First-principles data

We ran PBEsol+SOC on LaPtGa$_6$ (No. 123) and found that its resistivity at 300 K (a) is 21 μΩ cm and its resistivity at 300 K (c) is 42 μΩ cm.
We ran HSE06+SOC on zinc-blende GeSi (No. 216) and found that its undoped conductivity over relaxation time (600 K) is 0.00043 ×10¹⁸ per Ω m s and its undoped conductivity over relaxation time (900 K) is 0.024 ×10¹⁸ per Ω m s.
When electrons in Ta4Ir5Sb5 (I-4) is calculated with HSE06+SOC, the Seebeck coefficient at 300 K (doping 1e+18 per cm³) is -509 μV/K, the Seebeck coefficient at 300 K (doping 1e+19 per cm³) is -313 μV/K, the Seebeck coefficient at 300 K (doping 1e+20 per cm³) is -140 μV/K and the Seebeck coefficient at 300 K (doping 1e+21 per cm³) is -30 μV/K.
We ran r2SCAN meta-GGA on Gd3MnAlS7 (P63) and found that its isochoric specific heat at 298 K is 0.349 J/(g K).